DFT results

m-ZrO$_2$, calcium–niobium complex (Ca$_{Zr}$–Nb$_{Zr}$), lowest-energy structure taken separately for each charge | r2SCAN meta-GGA (remark: its two charges lie on unlike sites or axes; not checked against measurements) | double acceptor level (-2/-1) above E$_v$: 3.61 eV | rate of change with pressure of E$_T$ − E$_V$ for the (-1/-2) level: 15 meV/GPa | pressure derivative of the (-1/-2) level depth below the conduction-band minimum: -15 meV/GPa
cubic GaP, rhenium atom occupying a gallium lattice site (Re$_{Ga}$), lowest-energy structure taken separately for each charge | HSE06 hybrid DFT (remark: not checked against measurements) | acceptor level (-1/0) above E$_v$: 1.86 eV | rate of change with pressure of E$_T$ − E$_V$ for the (0/-1) level: -2 meV/GPa | pressure derivative of the (0/-1) level depth below the conduction-band minimum: -18 meV/GPa
Zn_i in amorphous Zr$_2$Al$_2$O$_7$, average of the lowest-energy sites of the cells | r2SCAN meta-GGA (remark: not checked against measurements; a learned potential made the glass; charge or spin leaves the guest in some cells) | transition level (0/+2) above E$_v$: 3.22 eV
α-Al$_2$O$_3$, yttrium–yttrium complex (Y$_{Al}$–Y$_{Al}$), lowest-energy structure taken separately for each charge | HSE06 hybrid DFT (remark: not checked against measurements) | donor level (0/+1) above E$_v$: 0.60 eV | rate of change with pressure of E$_T$ − E$_V$ for the (+1/0) level: 1 meV/GPa | pressure derivative of the (+1/0) level depth below the conduction-band minimum: 50 meV/GPa